Computed values

tetragonal MoPd2 (I4/mmm), V_Mo⁰, 27-atom cell; GGA-PBEsol; density of states within about 0.4 eV of the Fermi level 0.803 states/eV per atom